[r²SCAN+rVV10] bare C54-phase TiSi2(001), surface Ti atom (bonded to 8 Si, and to Cl and Al of the adsorbate; 0.1 Å above the adsorbate-free surface's top heavy atom) beside intact adsorbed AlCl3, coverage = 0.64/nm2 (remark: the thin slab distorts; the surface is metastable, as it has a lower form; at best metastable, as a reacted form is lower; a bond of the surface opens): smallest bond length d(Ti–Si) = 2.53 Å, longest Ti–Si bond = 2.86 Å, distance from surface Ti to the bonded Cl atom of the adsorbate = 2.56 Å, distance from surface Ti to the bonded Al atom of the adsorbate = 3.03 Å